DFT results

Within r2SCAN meta-GGA, a free-standing 1.94 nm diameter [110] nanowire of NiAl [Pm-3m] (102 atoms per repeat, as Al51Ni51) is found to have a mean change in bond length after relaxation, relative to the as-cut structure of -0.7 % and a maximum transverse internuclear separation d_max in the wire of 18.7 Å.
Within r2SCAN meta-GGA, a free-standing 1.04 nm diameter [100] nanowire of TiSi2 [Cmcm] (21 atoms per repeat, as Ti7Si14) is found to have a mean change in bond length after relaxation, relative to the as-cut structure of -0.9 % and a maximum transverse internuclear separation d_max in the wire of 9.8 Å.
A freestanding [100]-oriented nanowire, 1.58 nm in diameter, of tetragonal Al3Ti [I4/mmm, tetragonal] (D0₂₂ structure, 48 atoms per repeat, Al36Ti12) was studied in r2SCAN meta-GGA (remark: magnetic here, unlike the bulk, perhaps spuriously), where its mean change in bond length after relaxation, relative to the as-cut structure equals -0.8 % and its maximum transverse internuclear separation d_max in the wire equals 14.7 Å.
Within r2SCAN meta-GGA, a freestanding [110]-oriented nanowire, 0.57 nm in diameter, of cubic AlOs [Pm-3m, cubic] (8 atoms/cell, cell formula Al4Os4) (remark: partly reconstructed from the ideal cut) is found to have a mean change in bond length after relaxation, relative to the as-cut structure of 0.4 % and a maximum transverse internuclear separation d_max in the wire of 4.1 Å.
Within r2SCAN meta-GGA, a freestanding [100]-oriented nanowire, 0.92 nm in diameter, of orthorhombic HfSi2 [Cmcm, orthorhombic] (15 atoms/cell, cell formula Hf5Si10) (remark: partly reconstructed from the ideal cut; magnetic here, unlike the bulk, perhaps spuriously) is found to have a mean change in bond length after relaxation, relative to the as-cut structure of -1.9 % and a maximum transverse internuclear separation d_max in the wire of 7.9 Å.